Simulation summary

O adatom on the Mo(110) surface with an initial Cl areal density of 5.3 nm⁻², in-plane cell area 1.12 nm² / rev-vdW-DF2 / adsorbate net charge from Bader charge analysis -1.04 e / adsorption-induced work function shift Δφ 0.08 eV / top harmonic vibrational frequency of the adsorbed species 532 cm^-1
CH3 on Ru(0001) with 13.8 preadsorbed CH per nm², in-plane cell area 1.02 nm² / rev-vdW-DF2 / adsorbate net charge from Bader charge analysis -0.18 e / adsorption-induced work function shift Δφ 0.03 eV / top harmonic vibrational frequency of the adsorbed species 3101 cm^-1